formula, system, theory, remark, initial-state O 1s binding-energy shift (relative to its element's mean in the defect-free film) [eV], initial-state O 1s binding-energy shift (relative to the same atom without the defect) [eV]
a-InGaZnO4 cooled at a rate of 3 × 10¹² K/s, "O atom (bonded to 1 In, 2 Ga and 1 Zn; 2.80 Å from the defect) at an O vacancy (charge 0; the missing O was bonded to 3 In; nearest metals In at 1.7 Å, In at 2.1 Å, In at 2.4 Å, Ga at 2.9 Å and Ga at 3.5 Å)", r2SCAN meta-GGA, not checked against measurements; a learned potential made the glass; with the core hole its sign may differ, -0.13, 0.23
amorphous In-Ga-Zn oxide (In:Ga:Zn = 3:1:2), "O atom (bonded to 2 In and 2 Ga; 3.38 Å from the defect) at an O vacancy (charge 0; the missing O was bonded to 1 In, 1 Ga and 2 Zn; nearest metals In at 1.4 Å, Zn at 1.8 Å, Zn at 2.6 Å, Ga at 3.0 Å and Ga at 3.6 Å)", r2SCAN meta-GGA, not checked against measurements; a learned potential made the glass; with the core hole its sign may differ, 0.01, -0.18